Q: What does HSE06 give for trigonal Pb4SSn2Te5 (P3m1, #156)?
A: The calculated band gap is 0.62 eV.

Task: estimate the CAM-B3LYP result for CdZrF6 (P-31c) (-1.5% biaxial strain in the (0001) plane, other dimensions held).
Answer: calculated band gap 11.33 eV

Q: What does GGA-PBEsol give for wurtzite ZnO (P63mc)?
A: The calculated band gap is 0.72 eV.
In the lab, it shows a band gap of 3.44 eV (0 K).

Q: What does vdW-DF-C09 give for TaNbMo8 (P4/m)?
A: The calculated band gap is 0.00 eV.